DFT results

According to DFT (PBEsol), a lead substitutional on phosphorus (site 1 of 2) in a sheet of AgP2BiS6 (1 of 6 replaced) (remark: doubtful) has a net spin moment of the cell of 0.420 μB and a largest spin moment on one atom of 0.028 μB. According to r2SCAN meta-GGA, Ta substituting for W in WO3 (Pmmn) (under -1% of biaxial strain in the (100) plane, 1 in 8) (remark: doubtful) has a net spin moment of the cell of 0.942 μB. At the DFT (PBE) level, a neutral H interstitial in NaFeF3 (Cmcm) (30-atom cell) shows a net spin moment of the cell of 23 μB and a largest spin moment on one atom of 3.356 μB. According to PBE+D3(BJ), a neutral germanium vacancy in rutile germanium dioxide (24-site supercell) (remark: doubtful: the moment doesn't fit the electron count, so bands are partly filled on this k-mesh) has a net spin moment of the cell of 3.78 μB and a largest spin moment on one atom of 0.488 μB.